Task: estimate the r2SCAN ΔSCF on r2SCAN+rVV10 geometries result for a C atom (in C6H16HfN2; bonded to 3 H and C; one of 2 alike) of the adsorbed product of the step O-Hf(NEtMe)3* + H → O-Hf(NEtMe)2* + HNEtMe (earlier: Hf(NEtMe)4 binds at O-H and loses NEtMe as HNEtMe) on α-cristobalite SiO2(101) surface with 4.9 single silanol groups per nm² (adsorption density 0.61 nm⁻²) (remark: its lab check passed, but had no case like this; the product may have lower forms).
Answer: C 1s core ionization energy (relative to the vacuum level of the surface with no adsorbate, calibrated using one experimental peak) 290.08 eV

Q: What does RPBE ΔSCF on r2SCAN+rVV10 geometries give for a C atom (bonded to O and Ru, and to 2 Mo of the surface) of intact adsorbed RuCpEt(CO)2 on uncovered (110) face of molybdenum (adsorption density 0.89 nm⁻²) (remark: its lab check passed, but had no case like this)?
A: The BE(C 1s) relative to the Fermi edge with single-line experimental calibration is 284.72 eV.

Q: What does PBEsol ΔSCF on r2SCAN+rVV10 geometries give for a C atom (bonded to 3 H and Si; one of 3 alike) of intact adsorbed SiHMe3 on Ru(0001), with a quarter layer of O in hcp hollows (2×2) (coverage 0.99 per nm²) (remark: its lab check passed, but had no case like this; at best metastable, as a reacted form is lower)?
A: The BE(C 1s) relative to the Fermi edge with single-line experimental calibration is 284.09 eV.

Task: estimate the r2SCAN ΔSCF on r2SCAN+rVV10 geometries result for a C atom (bonded to O and Mo, and to O of the surface) of intact adsorbed Mo(CO)6 on hydroxylated (-111) surface of monoclinic HfO2 with 2.3 terminal and 2.3 bridging OH groups per nm² (adsorption density 0.76 nm⁻²) (remark: its lab check passed, but had no case like this; a bond of the surface opens; less sure, as electrons probably drifted into a level that the hole pulls down).
Answer: C 1s core ionization energy (relative to the vacuum level of the surface with no adsorbate, calibrated using one experimental peak) 292.17 eV

Q: What does r2SCAN ΔSCF on r2SCAN+rVV10 geometries give for a C atom (bonded to 3 H and Si; one of 3 alike) of intact adsorbed SiMe3(NMe2) on amorphous Al2O3 with 7.2 F atoms/nm² (adsorption density 0.90 nm⁻²) (remark: its lab check passed, but had no case like this; one small patch, and a learned potential made the glass; the surface is metastable, as it has a lower form; a bond of the surface opens)?
A: The C 1s core ionization energy (relative to the vacuum level of the surface with no adsorbate, calibrated using one experimental peak) is 290.67 eV.

Task: estimate the PBEsol ΔSCF on r2SCAN+rVV10 geometries result for a C atom (bonded to 3 H and C; one of 4 alike) of intact adsorbed Hf(OEt)4 on β-Si3N4(0001) with 6.0 NH2 and 6.0 NH per nm² (coverage 0.67 per nm²) (remark: its lab check passed, but had no case like this).
Answer: C 1s core ionization energy (relative to the vacuum level of the surface with no adsorbate, calibrated using one experimental peak) 289.19 eV

Q: What does r2SCAN ΔSCF on r2SCAN+rVV10 geometries give for a C atom (bonded to H, 2 C and Co; one of 5 alike) of intact adsorbed CoCp(CO)2 on bare Ir(111) (coverage 0.98 per nm²) (remark: its lab check passed, but had no case like this; partly dissociated, with a bond stretched by over 18%; at best metastable, as a reacted form is lower)?
A: The BE(C 1s) relative to the Fermi edge with single-line experimental calibration is 284.36 eV.